InAl3Sb4 in Pmm2 / PBEsol+D3(BJ) (remark: without LO-TO splitting) / highest zone-center phonon frequency 342 cm-1